DFT results

* Cs2SnBr6 (Fm-3m), on the lattice of Cs2SnI6: HSEsol calculated VBM–CBM gap 2.81 eV